At the r2SCAN level, a neutral Ti interstitial in Ti2Ge [P4/nmm] (24-atom cell) shows a largest shift of a host atom of 0.391 Å.
At the r2SCAN level, the Ca-Pd-Pt-Al compound Ca₂Pd₃Pt₃Al₄ [Cmmm] shows a formation energy of -1.01 eV/atom.
At the PBEsol level, the (010) surface of MnB4 [Pnnm] (8.0 Å film) shows a work function of 5.90 eV.
According to DD-RSH-CAM, cuprite cuprous oxide has a calculated widest gap near the Fermi level of 2.323 eV and a calculated gap between filled and empty levels of 2.323 eV. In the lab, it shows a band gap of 2.2 eV (0 K).
At the r2SCAN level, neutral hydrogen at an interstitial site in HfTiBr₆ (hafnium titanium bromide) [P3̄1m] (supercell size: 24 atoms) shows a density of states within about 0.4 eV of the Fermi level of 0.221 states/eV per atom, a spin polarisation near the Fermi level of 35.14 %, a net spin moment of the cell of 2.903 μB and a largest spin moment on one atom of 1.414 μB.
At the AM05 level, an iron dopant on a ruthenium site in La-Ru compound La₃Ru [Pnma] (1 out of 8) shows a density of states within about 0.4 eV of the Fermi level of 1.141 states/eV per atom.
According to HISS, the (110) surface plane of Sc-Co-Cu compound Sc₄CoCu₃ [P4/mmm] (4.5 Å slab) has a work function of 3.51 eV.
According to HSE06, a lithium dopant on a magnesium site in MgLa₂Pd₃As₄ (magnesium lanthanum palladium arsenide) [P4̄m2] (1 out of 4) (remark: doubtful: it includes the strain energy of another functional's geometry) has a substitution energy of -0.21 eV.